DFT results

Task: estimate the r2SCAN (unrelaxed, k points: 4) result for Al for Ge in the film (site 6, with 3 Ti, 1 Ge and 2 Si as neighbours) at a contact of amorphous Ti0.33(Si,Ge)0.67 on Si0.5Ge0.5, sample 3.
Answer: ΔE_seg (bulk reference) -0.44 eV and electron SBH shift 0.042 eV